DFT results

| compound | case | theory | remark | effective correlation energy U (charge 0) [eV] |
|---|---|---|---|---|
| N on C's site near the interface of SiO2 on the polar faces of 4H-SiC | 3.9 Å into the 4H-SiC from interface 1, the Si face, (0001), of 4H-SiC against SiO2, at a site bonded to 4 Si | HSE06 | one site in one model; a charge may be bound only by the small cell; this method missed its lab check | -0.20 |